First-principles data

At the HSE06 level, In2Ga2SbAs3 (space group P3m1) shows a cell volume per atom of 27 Å3/atom.
According to r2SCAN, Ag₂Zn (space group I4/mmm) ((100)-plane biaxial strain: +2.4%) has a cell volume per atom of 16 Å3/atom.